cubic InNa in Pm3̄m, No. 221; DFT-PBE (remark: doubtful); energy of mixing from Na and In in the Im-3m structure -80.32 meV/atom